{"compound": "amorphous InGaZnO4 of low density (4.75 g/cm³)", "system": "Zn atom (bonded to 4 O; to 3 O without the defect; 3.01 Å from the defect) at interstitial H (charge +1; as a hydroxyl; nearest metals In at 2.6 Å, In at 2.7 Å, Zn at 3.0 Å, Zn at 3.6 Å and Zn at 3.8 Å)", "method": "DFT-r2SCAN", "remark": "not checked against measurements; a learned potential made the glass; without the cell's charged background, about 0.2 eV higher per unit of positive charge; with the core hole its sign may differ", "initial-state Zn 1s binding-energy shift (relative to its element's mean in the defect-free film) [eV]": 0.70, "initial-state Zn 1s binding-energy shift (relative to the same atom without the defect) [eV]": 0.12}